DFT results

Crystal	System	Theory	Remark	Result
amorphous SiO2 with 4.1 OH per nm²	C atom (in C9H24HfN3; bonded to 2 H, N and C; one of 3 alike) of the adsorbed product of the step O-H* + Hf(NEtMe)4 → O-Hf(NEtMe)3* + HNEtMe, coverage 0.69 per nm²	r2SCAN ΔSCF on r2SCAN+rVV10 geometries	its lab check passed, but had no case like this; one small patch, and a learned potential made the glass; the surface is metastable, as it has a lower form; the product may have lower forms	C 1s binding energy (referenced to the vacuum level of the adsorbate-free surface, calibrated to one measured line) 291.13 eV
(2×2)-O_fcc/Ir(111) at θ_O = 0.25	C atom (in CH3; bonded to 3 H, and to Ir of the surface; one of 2 alike) of reacted GaMe3 (split into CH3Ga (on Ir) and 2 × CH3 (on Ir)), at a coverage of 0.98/nm²	RPBE ΔSCF on r2SCAN+rVV10 geometries	its lab check passed, but had no case like this; other products may be lower	C 1s core-level binding energy (CLBE, Fermi-level reference, aligned to one measured peak) 282.76 eV